B2NP (P-4m2), -1% uniaxial strain along [001] by r2SCAN → average transverse strain 0.204 %
beryllium (P6_3/mmc, no. 194), uniaxial strain ε = +1.2% along [0001] by PBEsol → average transverse strain 0.004 %
Al2ScN3 (I-4m2, no. 119), uniaxial strain ε = -1.5% along [110] by PBEsol → average transverse strain 0.595 %
ordered ZnS0.5Te0.5 (R3m, no. 160), uniaxial strain ε = -0.5% along [0001] by PBEsol → average transverse strain 0.128 %
ordered Ga0.5Al0.5As (P3m1, no. 156), uniaxial strain ε = +2.4% along [0001] by PBEsol → average transverse strain -0.432 %
ordered Mg0.5Zn0.5O (P3m1, no. 156), uniaxial strain ε = +4.5% along [0001] by PBEsol → average transverse strain -1.317 %
AuLaGe (P6_3mc, no. 186), uniaxial strain ε = +1.6% along [0001] by r2SCAN → average transverse strain -0.425 %
ScCuS2 (P3m1), -0.8% uniaxial strain along [0001] by PBEsol → average transverse strain 0.216 %